formula, system, theory, remark, result
H-covered Ge(001)-2×1, "reaction H* + H* → H2(g) (recombinative desorption) at the two atoms of one dimer (Ge-H and Sn-H), 2.56 nm² cell", transition-state theory on r2SCAN+rVV10, this method missed its lab check on barriers; a higher saddle may lie on the way; the surface rearranged as it relaxed, "log10 of the rate coefficient for crossing the barrier, in s⁻¹, at 300 °C -1.9; log10 of the rate coefficient for crossing the barrier, in s⁻¹, at 400 °C 0.4; log10 of the rate coefficient for crossing the barrier, in s⁻¹, at 500 °C 2.1"
chain-C6(ad) → 2 CCC(ad) on molybdenum (321), chain-C6: a chain of bare carbon atoms, harmonic transition-state theory on optB88-vdW//rev-vdW-DF2, the same calculation in rev-vdW-DF2 missed its lab check on barriers, "log10 k_fwd (s⁻¹) at 200 °C 3.7; log10 k_fwd (s⁻¹) at 300 °C 5.4; log10 k_fwd (s⁻¹) at 400 °C 6.6; log10 of the site-normalized backward rate constant in s⁻¹ at unit coverages, 300 °C 1.8"
Mo_n (n = 4) on bare rutile-phase TiO2(110), no reaction with the surface, rev-vdW-DF2, the same calculation in r2SCAN+rVV10 missed its lab check; depends on the slab's thickness, energy of the heaped or upright form less the flat-lying form 0.20 eV
the gas-phase oxidative addition Ir(acac)(CO)2 + N2H4 → Ir(acac)(NH2)2(CO)2, acac: acetylacetonate, PW6B95-D3(BJ)//ωB97X-D3(BJ), the same calculation in ωB97M-V missed its lab check on transition metals' reaction enthalpies, ΔH_rxn at 298 K -16.8 kJ/mol
gas-phase dissociative ionization e⁻ + SnCpCl3 → SnCpCl2⁺ + Cl + 2 e⁻, -, PBE0-D3(BJ)//ωB97X-D3(BJ), not checked against measurements, thermodynamic threshold energy at 0 K 10.89 eV
Gd-doped wurtzite Ga0.75Sc0.25N with Gd on 12.5% of cation sites, "relaxed lattice parameters and positions (zero stress), one Ga30Sc12Gd6N48 SQS, no configurational averaging", r2SCAN, the same calculation in r2SCAN+rVV10 missed its lab check, "ε∞,⊥ 5.95; optical dielectric constant along the c-axis 6.12"
Mn at the Σ11 (113)[1-10] symmetric tilt grain boundary in fcc Rh, "replacing Rh, 2.78 solute atoms per nm²", r2SCAN + Landauer transport, this method missed its lab check on pure metals' clean boundaries; what a magnetic solute adds depends strongly on the functional; may not be converged, ΔγGB (specific resistance change from the clean GB) 0.091 fΩ m²; RA product 0.285 fΩ m²; mean electron reflectance 40.2 %; conductance per area from the Landauer formula 1.412 ×10¹⁵ S/m²
"hydroxylated ZrO2(-111) in the monoclinic phase, with 4.5 bridging OH/nm²", "reaction MoCl5 → MoCl4* + Cl* at a full inhibitor layer of acetylacetone (enol) (bound by Hacac + OH* → C5H7O2* + H2O; 3.0 per nm²), less one molecule per cell,, 1.33 nm² surface unit cell", HSE06-D3(BJ)//r2SCAN+rVV10, not checked against measurements; the reference layer relaxed to a lower form, reaction energy from the separated reactants to the adsorbed products -2.53 eV